1. extra F atom at an interstitial site near the amorphous Al₂O₃/amorphous InGaZn₄O₇ interface, d = 0.3 Å into a-Al₂O₃ (interface 1), coordination 2 Al for charge +3 and 1 Al + 1 Zn for charge -1: r²SCAN (remark: one site in one model; shallow levels aren't counted; a charge that is stable in HSE06 wasn't tried in r2SCAN) preferred charge state for a Fermi level at the valence band top of amorphous InGaZn₄O₇ 0.00 e, stable charge state with the Fermi level at the conduction band minimum of a-InGaZn₄O₇ -1 e
2. N on O's site near the interface of amorphous HfO2 on amorphous InGaZn4O7, 0.7 Å into the amorphous HfO2 from interface 2, at a site bonded to 3 Hf: TASK (remark: one site in one model; shallow levels aren't counted; the defect moves or rebonds away from this site; includes a wider rearrangement of the stack; a more oxidized form may be more stable; its depth differs with its charge) preferred charge state for a Fermi level at the valence band top of amorphous InGaZn₄O₇ 5 e, stable charge state with the Fermi level at the conduction band minimum of a-InGaZn₄O₇ -1 e